DFT results

Task: estimate the r²SCAN result for an O atom (bonded to 1 In, 1 Ga and 2 Zn; 2.96 Å from the defect) at interstitial H (charge -1; as a hydroxyl; nearest metals Zn at 2.5 Å, In at 2.7 Å, Zn at 2.7 Å, Ga at 3.0 Å and Zn at 3.2 Å) in InGaZnO$_4$ (amorphous, low density, 5.24 g/cm³) (remark: not checked against measurements; a learned potential made the glass; metals trap two of the electrons, and in HSE06 such forms are almost never as stable as charge +1; includes a lasting rearrangement of the glass; without the cell's charged background, about 0.2 eV higher per unit of positive charge; with the core hole its sign may differ).
Answer: O 1s binding energy shift in the initial-state approximation, relative to the O mean in the pristine film 0.33 eV and initial-state O 1s core-level binding energy shift relative to the same atom in the defect-free structure -0.17 eV